DFT-r2SCAN run on trigonal Cu₂Ni(0001) slab (P-3m1), 18.4 Å thick finished: mean distance to the nearest neighbour = 2.481 Å, distance between the film's outermost nuclei = 16.29 Å, shortest distance between two atoms = 2.472 Å